Simulation summary

rhombohedral barium metatitanate in R3m, #160 / PW91 (remark: doubtful) / hole effective mass (harmonic mean over directions) 1.177 m_0
Sb4 Sn3 in P63/m, #176, 1.5 GPa / r²SCAN+rVV10 (remark: doubtful: the cell's symmetry or starting geometry may have kept it from a lower structure) / volume 28 Å³ per atom